Within r2SCAN+rVV10 with HSE06 band edges, Nb(100) (Im-3m) on top of LaAlO3(100) (Pm-3m), fit 2 (remark: this method failed a lab check: a barrier's change between two metals on one substrate) is found to have a φ_Bn of 0.740 eV and a φ_Bp of 4.13 eV.

Ag2BaGeS4(001) (I-42m) covered by CsF(100) (Fm-3m) was studied in r2SCAN+rVV10, where its separation work equals 0.229 J/m², its shortest film–substrate distance equals 2.34 Å and its dipole-induced potential shift at the interface equals -1.05 eV.

Within r2SCAN+rVV10 with HSE06 band edges, P63mc BeO(11-20) on P42/mnm SnO2(100), fit 2 is found to have a valence band offset E_v(BeO) − E_v(SnO2) of -0.170 eV and a conduction band offset E_c(BeO) − E_c(SnO2) of 6.57 eV.

Hf1 Mo1 N1 [P4/nmm] was studied in DFT (r2SCAN), where its modulus of rigidity equals 157 GPa and its E-modulus equals 395 GPa.

Fm-3m Au(100) on Fm-3m YP(100) was studied in r2SCAN+rVV10, where its separation work equals 1.70 J/m², its shortest film–substrate distance equals 2.49 Å and its V_CPD equals 1.14 eV.

Within r2SCAN+rVV10 with HSE06 band edges, Cu2ZnSiS4(010) (Pmn21) on a Sr3As4(010) (Fdd2) substrate is found to have a valence band offset E_v(Cu2ZnSiS4) − E_v(Sr3As4) of -1.24 eV and a conduction band offset E_c(Cu2ZnSiS4) − E_c(Sr3As4) of 0.330 eV.

Within r2SCAN+rVV10, C2/m Al2O3(100) on F-43m InSb(100) is found to have a separation work of 0.319 J/m², a shortest film–substrate distance of 2.57 Å and a dipole-induced potential shift at the interface of -0.761 eV.

Within r2SCAN+rVV10, Li3NbO4(100) (I-43m) covered by Cu(100) (Fm-3m) is found to have a shortest film–substrate distance of 2.17 Å and a dipole-induced potential shift at the interface of 1.35 eV.

CdCN2(01-12) (R-3m) covered by CdS(10-10) (P63mc) was studied in r2SCAN+rVV10, where its separation work equals 0.511 J/m², its shortest film–substrate distance equals 2.36 Å and its dipole-induced potential shift at the interface equals 0.785 eV.

Within DFT (r2SCAN), Hf2 N2 Ti1 [C2/m] is found to have a crystal density of 11.04 g/cc, a formation energy with respect to competing phases of 28 meV/atom, an energy of cohesion of 7.01 eV atom⁻¹ and a total DOS at the Fermi energy of 0.37 per eV per atom.

Within r2SCAN+rVV10 with HSE06 band edges, MoP(10-10) (P-6m2) on top of Ca3SiO(001) (Pnma) (remark: this method failed a lab check: a barrier's change between two metals on one substrate) is found to have a φ_Bn of 0.885 eV and a φ_Bp of -0.332 eV.

Within r2SCAN+rVV10, AgAlTe2(110) (I-42d) covered by La2O3(01-11) (P-3m1) is found to have a separation work of 1.00 J/m², a shortest film–substrate distance of 1.74 Å and a dipole-induced potential shift at the interface of -1.80 eV.

Fm-3m Au(111) on P42/mnm SnO2(100), fit 3 was studied in r2SCAN+rVV10 (remark: this method failed a lab check: work of separation), where its separation work equals 0.805 J/m².

the Cu(111)–Ga2O3(100) (β-gallia type) interface was studied in r2SCAN+rVV10, where its interlayer distance at the interface equals 2.35 Å.

Within r2SCAN+rVV10 with HSE06 band edges, NbN(100) (Fm-3m) on top of BaNiF6(11-20) (R-3m) (remark: this method failed a lab check: a barrier's change between two metals on one substrate) is found to have a φ_Bn of 0.494 eV and a φ_Bp of 3.49 eV.

Within r2SCAN+rVV10, the CuPd(110)–rhombohedral perovskite-structured LaAlO3(10−14) interface (remark: this method failed a lab check: a work of adhesion's change between two substrates) is found to have an ideal work of separation (W_sep) of 1.43 J/m², a work of adhesion (lesser of the work of separation and twice the metal surface energy) of 1.43 J/m² and an equilibrium contact angle of 106 degrees.

Within r2SCAN+rVV10, ZrO2(100) (Pca21) covered by Ir3Si(001) (I4/mcm) is found to have a shortest film–substrate distance of 2.06 Å and a dipole-induced potential shift at the interface of 0.460 eV.

NbN(100) (Fm-3m) on top of SrO(100) (Fm-3m) was studied in r2SCAN+rVV10 with HSE06 band edges (remark: this method failed a lab check: a barrier's change between two metals on one substrate), where its φ_Bn equals 1.12 eV and its φ_Bp equals 3.66 eV.

the Ag(111)–Ga2O3(100) (β-gallia type) interface was studied in r2SCAN+rVV10 (remark: this method failed a lab check: a work of adhesion's change between two substrates), where its ideal work of separation (W_sep) equals 0.690 J/m², its work of adhesion (lesser of the work of separation and twice the metal surface energy) equals 0.690 J/m² and its equilibrium contact angle equals 116 degrees.

InOBr on PtSe2 was studied in HSE06 with r2SCAN's spin-orbit shift, where its calculated band gap of PtSe2 equals 1.74 eV and its calculated band gap of InOBr equals 3.65 eV.

Within r2SCAN+rVV10, Cu2CdSiS4(010) (Pmn21) covered by MoP(10-10) (P-6m2), fit 3 (remark: this method failed a lab check: work of separation) is found to have a separation work of 0.638 J/m².

HoN(100) (Fm-3m) on an Al2O3(0001) (R-3c) substrate was studied in r2SCAN+rVV10 with HSE06 band edges (remark: 4f levels left out), where its valence band offset E_v(HoN) − E_v(Al2O3) equals 4.00 eV and its conduction band offset E_c(HoN) − E_c(Al2O3) equals -3.37 eV.

bilayer NiBr2 was studied in r2SCAN+rVV10, where its interfacial work of separation equals 0.220 J/m², its shear stiffness equals 10.5 GPa/nm and its vdW gap between facing atomic planes equals 3.30 Å.

Within r2SCAN+rVV10 with HSE06 band edges, P63/mmc Zr(10-10) on Pbca HfO2(001) (remark: this method failed a lab check: a barrier's change between two metals on one substrate) is found to have a φ_Bn of 1.42 eV and a φ_Bp of 4.59 eV.